Calculated properties

Calculations on K incorporated on the Ga sublattice (K_Ga) in monoclinic Ga2O3 (on Ga bonded to 6 O at 2.00 Å on average, magnetization 1 μB per cell at charge -1 and 0 μB per cell at charge -2) with HSE (remark: one charge is never the lowest (negative U)) yield a (-1/-2) CTL above the VBM of 1.60 eV and a (-1/-2) CTL below the CBM of 2.61 eV. With HISS, we obtain for Ti incorporated on the Zr sublattice (Ti_Zr) in monoclinic ZrO2 (P21/c) (total magnetic moment 1 μB for q = -1 and 2 μB for q = -2) (remark: this method missed its lab check) a (-1/-2) CTL above the VBM of 5.72 eV and a (-1/-2) CTL below the CBM of 0.42 eV. Calculations on Ti incorporated on the Zn sublattice (Ti_Zn) in ordered Mg0.125Zn0.875Se (F-43m) (ordered alloy, Wyckoff position 4b, coordinated by 4 Se at an average distance of 2.47 Å) with DD-RSH-CAM (remark: less sure for a partly filled d or f shell; this method missed its lab check) yield a (+2/+1) CTL above the VBM of 0.33 eV, a (+2/+1) CTL below the CBM of 2.87 eV, a (+1/0) CTL above the VBM of 1.61 eV and a (+1/0) CTL below the CBM of 1.59 eV. With HSE, we obtain for an Y–vacancy defect pair (Y_Zr–v_O) in ordered Hf0.5Zr0.5O2 (Pc) (at an O site coordinated by 1 Hf and 2 Zr (mean distance 2.11 Å), magnetic moment 1 μB in charge state +2 and 0 μB in charge state +1) (remark: the host itself traps this carrier about as well) a (+2/+1) CTL above the VBM of 0.44 eV and a (+2/+1) CTL below the CBM of 5.18 eV. With HSE, we obtain for Sn on Al's site in InAl3As4 (P-43m) (an ordered alloy) (remark: a lower state may be missing; a charge may not be stable; this method missed its lab check) a (+1/0) CTL above the VBM of 1.94 eV, a (+1/0) CTL below the CBM of 0.21 eV, a (0/-1) CTL above the VBM of 2.06 eV and a (0/-1) CTL below the CBM of 0.09 eV. With HSE, we obtain for Co incorporated on the Y sublattice (Co_Y) in YAG (Y3Al5O12) (Ia-3d) (remark: less sure for a partly filled d or f shell; the host's gap may be too narrow; this method missed its lab check) a (+1/0) CTL above the VBM of 0.72 eV, a (+1/0) CTL below the CBM of 5.56 eV, a (0/-1) CTL above the VBM of 1.79 eV, a (0/-1) CTL below the CBM of 4.49 eV, a (-1/-2) CTL above the VBM of 5.92 eV and a (-1/-2) CTL below the CBM of 0.36 eV. With G0W0@r2SCAN + r2SCAN relaxation energies, we obtain for Ce incorporated on the Al sublattice (Ce_Al) in ordered In0.5Al0.5P (P-4m2) (remark: less sure for a partly filled d or f shell; a doubtful quasiparticle; not converged with the cell's size; not checked against measurements) a (+1/0) CTL above the VBM of 0.47 eV. Calculations on Sr on Al's site in GaAl7N8 (Cm) (an ordered alloy, on the 2a site with 4 N neighbours at a mean 1.90 Å) with HSE (remark: a lower state may be missing; the host's gap may be too narrow; not checked against measurements) yield a (+1/0) CTL above the VBM of 0.70 eV, a (+1/0) CTL below the CBM of 4.53 eV, a (0/-1) CTL above the VBM of 1.33 eV and a (0/-1) CTL below the CBM of 3.90 eV. Calculations on a vacancy–H defect pair (v_Si–H_i) in alpha-quartz SiO2 (total magnetic moment 0 μB for q = -1 and 1 μB for q = -2) with HISS (remark: one charge is never the lowest (negative U); this method missed its lab check) yield a (-1/-2) CTL above the VBM of 5.21 eV and a (-1/-2) CTL below the CBM of 3.76 eV. With r²SCAN, we obtain for a Ta interstitial (Ta_i) in β-Si3N4 (P63/m) (total spin moment of 0 μB in the -1 charge state and 1 μB in the -2 charge state, with a metastable structure in the -1 charge state) (remark: one charge is never the lowest (negative U); a lower electronic state was found; the same atoms are lower as another defect; this method missed its lab check) a (-1/-2) CTL above the VBM of 3.27 eV and a (-1/-2) CTL below the CBM of 1.72 eV. Calculations on a Ta interstitial (Ta_i) in rhombohedral Bi2Te3 with HSE (remark: a lower state may be missing; spin-orbit coupling matters here, and is left out; less sure for a partly filled d or f shell; a charge may not be stable; this method missed its lab check) yield a (+4/+3) CTL above the VBM of 0.30 eV, a (+4/+3) CTL below the CBM of 0.56 eV, a (+3/+2) CTL above the VBM of 0.64 eV, a (+3/+2) CTL below the CBM of 0.22 eV, a (+2/+1) CTL above the VBM of 0.82 eV and a (+2/+1) CTL below the CBM of 0.05 eV. With r2SCAN with HSE06 band edges, we obtain for Ag on C's site in Si2CN4 (Aea2) (remark: less sure for a partly filled d or f shell; the host's gap may be too narrow) a (+1/0) CTL above the VBM of 1.24 eV, a (+1/0) CTL below the CBM of 4.53 eV, a (0/-1) CTL above the VBM of 2.13 eV and a (0/-1) CTL below the CBM of 3.64 eV. Calculations on a Si–Ti defect pair (Si_Al–Ti_Al) in AlN (most stable configuration of each charge state) with HSE (remark: not checked against measurements) yield a (0/-1) CTL above the VBM of 5.52 eV, a dε(0/-1)/dP, referenced to the VBM of 13 meV/GPa and a pressure coefficient of the depth of the (0/-1) charge transition level below the conduction band edge of 31 meV/GPa. With HSE, we obtain for K incorporated on the Al sublattice (K_Al) in ordered AlSb0.75As0.25 (P-43m) (ordered phase of the alloy) (remark: spin-orbit coupling matters here, and is left out; a charge may not be stable) a (0/-1) CTL above the VBM of 0.45 eV and a (0/-1) CTL below the CBM of 0.98 eV. With DD-RSH-CAM, we obtain for Gd incorporated on the Mo sublattice (Gd_Mo) in 2H-MoSe2 (remark: a charge may not be stable; this method missed its lab check; 4f levels left out) a (-2/-3) CTL above the VBM of 1.30 eV and a (-2/-3) CTL below the CBM of 0.09 eV. With HISS, we obtain for a germanium divacancy (v_Ge–v_Ge) in zinc-blende Si0.5Ge0.5 (chemically ordered alloy, total spin moment of 0 μ_B in the 0 charge state and 1 μ_B in the -1 charge state) (remark: the same atoms are lower as another defect; the spin is unsure; may be a broken-symmetry spin state; this method missed its lab check) a (0/-1) CTL above the VBM of 0.65 eV and a (0/-1) CTL below the CBM of 0.70 eV. Calculations on Cl incorporated on the O sublattice (Cl_O) in cuprite (Cu2O) (total spin moment of 1 μB in the 0 charge state and 0 μB in the -1 charge state, with a metastable structure in the -1 charge state) with HSE (remark: it has rearranged away from the named sites; one charge is never the lowest (negative U)) yield a (0/-1) CTL above the VBM of 1.45 eV and a (0/-1) CTL below the CBM of 0.58 eV. With DD-r2SCAN, we obtain for S on Si's site next to Te on Si's site in diamond cubic Si (Fd-3m) (net spin 0 μB at charge +2 and 1 μB at charge +1) a (+2/+1) CTL above the VBM of 0.74 eV and a (+2/+1) CTL below the CBM of 0.41 eV. Calculations on a Mg–F defect pair (Mg_Zn–F_i) in InGaZnO4 (P2/m) (cation-ordered structure, total magnetic moment 2 μB for q = +1 and 1 μB for q = 0, metastable configuration at q = 0) with r²SCAN (remark: the same atoms are lower as another defect; the spin is unsure; one charge would lose its carrier to a band; this method missed its lab check) yield a (+1/0) CTL above the VBM of -0.17 eV and a (+1/0) CTL below the CBM of 1.96 eV. With HISS, we obtain for Al on Ge's site next to S on Ge's site in diamond-cubic Ge (Fd-3m) (net spin 1 μB at charge 0 and 0 μB at charge -1) (remark: it has rearranged away from the named sites; this method missed its lab check) a (0/-1) CTL above the VBM of 0.86 eV and a (0/-1) CTL below the CBM of 0.21 eV. With HISS, we obtain for a Be–Cl defect pair (Be_Si–Cl_C) in 4H-SiC (h site of C, k site of Si, net magnetization 0 μB in the +1 charge state and 1 μB in the 0 charge state, +1 charge state in a metastable structure) (remark: this method missed its lab check) a (+1/0) CTL above the VBM of 2.92 eV and a (+1/0) CTL below the CBM of 0.76 eV. Calculations on a C interstitial (C_i) in zircon (ZrSiO4) with r2SCAN with HSE06 band edges (remark: a lower state may be missing; the host's gap may be too narrow) yield a (+2/0) CTL above the VBM of 3.07 eV, a (+2/0) CTL below the CBM of 3.38 eV, a (0/-1) CTL above the VBM of 3.94 eV, a (0/-1) CTL below the CBM of 2.51 eV, a (-1/-2) CTL above the VBM of 4.48 eV and a (-1/-2) CTL below the CBM of 1.97 eV. Calculations on Li on Ga's site next to Si on Ga's site in wurtzite GaN (P63mc) (in its lowest form at each charge) with HSE (remark: its two charges lie on unlike sites or axes; not checked against measurements) yield a (+1/0) CTL above the VBM of 0.26 eV, a dε(+1/0)/dP, referenced to the VBM of -7 meV/GPa and a pressure coefficient of the depth of the (+1/0) charge transition level below the conduction band edge of 45 meV/GPa. Calculations on Ca incorporated on the Y sublattice (Ca_Y) in rhombohedral YOF with HSE (remark: the host's gap may be too narrow; not checked against measurements) yield a (+1/-1) CTL above the VBM of 1.35 eV and a (+1/-1) CTL below the CBM of 5.29 eV.